Calculations on gamma-Cu3SbS3 with r2SCAN meta-GGA yield an electron-polaron mass m_pol of 0.89 m_e.
With r²SCAN+rVV10 and r²SCAN, we obtain for orthorhombic GeS2 (#43) an electron-polaron mass m_pol of 2.3 m_e and a hole polaron effective mass of 12 m_e.
Calculations on LiInW2O8 (#15) with r2SCAN meta-GGA yield an electron-polaron mass m_pol of 9.3 m_e and a hole polaron effective mass of 7.7 m_e.
With r2SCAN meta-GGA, we obtain for RhVO4 (#63) an electron-polaron mass m_pol of 2.0 m_e and a hole polaron effective mass of 2.2 m_e.
With r2SCAN meta-GGA, we obtain for SbB2O4F (#145) an electron-polaron mass m_pol of 11 m_e.
With r2SCAN meta-GGA, we obtain for MgH4C4O6 (I222) an electron-polaron mass m_pol of 12 m_e and a hole polaron effective mass of 14 m_e.
With r2SCAN meta-GGA, we obtain for MgWO4 (#13) an electron-polaron mass m_pol of 4.8 m_e and a hole polaron effective mass of 5.9 m_e.
Calculations on KLaGeS4 (#4) with r²SCAN+rVV10 and r²SCAN yield an electron-polaron mass m_pol of 2.9 m_e and a hole polaron effective mass of 2.4 m_e.